{"compound": "WTa₅Al₂", "space_group": "#115", "method": "HSE06 hybrid DFT", "calculated band gap [eV]": 0.00}
{"compound": "SrTaH₇", "space_group": "#11", "system": "at a pressure of 6 GPa", "method": "HSE06 hybrid DFT", "longest distance from Ta to its first shell of neighbours [Å]": 2.001, "change in volume [%]": -9.824}
{"compound": "MoS₂ (molybdenum disulfide)", "space_group": "#166", "method": "DFT-LDA", "density of states within about 0.2 eV of the Fermi level [states/eV per atom]": 0.485, "mean Fermi velocity [10⁵ m/s]": 3.262}
{"compound": "Hf3Rh", "space_group": "Pm-3n", "method": "DFT (PBEsol)", "remark": "doubtful: the cell is unstable against strain in DFT", "elastic constant C11 [GPa]": 202.8, "elastic constant C12 [GPa]": 123.4, "elastic constant C44 [GPa]": -36.96}
{"compound": "C₆Cl₄S₆Os₂", "space_group": "#12", "system": "at a pressure of 2 GPa", "method": "r2SCAN+rVV10", "calculated band gap [eV]": 1.84}
{"compound": "PbAgAsS₄", "space_group": "#82", "method": "HSE06 hybrid DFT", "calculated smallest direct gap [eV]": 2.591}
{"compound": "CrOF₂", "space_group": "#123", "method": "DFT-LDA", "remark": "not the ground state", "magnetic moment [μB per atom]": 0.48}
{"compound": "In₃Ga₄P₆As", "space_group": "#160", "system": "(0001) plane strained biaxially by +3%, remaining dimensions unchanged", "method": "r2SCAN meta-GGA", "hole mass (harmonic mean over directions) [m_e]": 0.162, "energy relative to the unstrained cell [meV/atom]": 23.18, "mean in-plane stress, positive in tension [GPa]": 4.931}
{"compound": "KTlZn₂As₂", "space_group": "#164", "system": "same cell size and shape as KTlZn₂P₂", "method": "SCAN", "electron effective mass [electron masses]": 0.31}
{"compound": "MgMnSi", "space_group": "#129", "system": "uniaxial strain ε = +2.4% along [001]", "method": "rVV10", "magnetic moment [μB per atom]": 0.58}
{"compound": "Pb₂ZnO₂Cl₂", "space_group": "#12", "method": "DFT-LDA", "electron effective mass [electron masses]": 0.43}
{"compound": "In₆PBi₂Sb₃", "space_group": "#8", "method": "N12", "volume [Å³ per atom]": 34.3}
{"compound": "Co₆NiTa₂Ti₂", "space_group": "#156", "method": "BEEF-vdW", "formation energy [eV per atom]": -0.16}
{"compound": "NaNbTe2", "space_group": "P-6m2", "method": "MACE-MPA-0 (machine-learned potential)", "bulk modulus [GPa]": 45}
{"compound": "ordered BBr₁.₅I₁.₅", "space_group": "#6", "system": "at a pressure of 2 GPa", "method": "HSE06+D3", "calculated band gap [eV]": 3.66}
{"compound": "Pt5ZnSi", "space_group": "P4/mmm", "method": "SG4", "volume [Å³ per atom]": 14.9}
{"compound": "Ta₅Fe", "space_group": "#65", "system": "spins antiparallel between neighbouring (001) planes", "method": "r2SCAN meta-GGA", "lattice constant a [Å]": 4.637, "lattice constant b [Å]": 13.48, "lattice constant c [Å]": 3.234, "density [g/cm³]": 15.78, "mean distance to the nearest neighbour [Å]": 2.728}
{"compound": "MgIn₂Se₄ (magnesium indium selenide)", "space_group": "#111", "method": "DFT-LDA", "bulk modulus [GPa]": 39}
{"compound": "TaPt₃S₃Se₅", "space_group": "#156", "method": "rVV10", "bulk modulus [GPa]": 47}
{"compound": "CaCuZn2Se4", "space_group": "I-42m", "system": "-1.2% uniaxial strain along [110]", "method": "r2SCAN meta-GGA", "volume [Å³ per atom]": 24.9}
{"compound": "ScV₂Ga₄", "space_group": "#139", "system": "at a pressure of 8 GPa", "method": "r2SCAN meta-GGA", "density of states within about 0.2 eV of the Fermi level [states/eV per atom]": 0.428}
{"compound": "TaNbNiAl", "space_group": "#216", "method": "RPA@r2SCAN", "formation energy [eV per atom]": 0.05}
{"compound": "IrPt₂AgAl₄", "space_group": "#47", "method": "DFT (PBEsol)", "volume [Å³ per atom]": 14.4}
{"compound": "W₃Au", "space_group": "#223", "system": "uniaxial strain ε = -1.6% along [111]", "method": "DFT (PBEsol)", "remark": "doubtful", "density of states within about 0.2 eV of the Fermi level [states/eV per atom]": 0.606, "energy relative to the unstrained cell [meV/atom]": 1.334}